Simulation summary

formula & space group & method & result \\
\hline
FeAg & P4/mmm & DFT-r2SCAN & volume per atom 14.9 Å3/atom \\
Cs8Mg3Sn(SeO4)8·24H2O & P-1 & DFT-r2SCAN & magnetic moment 0.00 μB per atom \\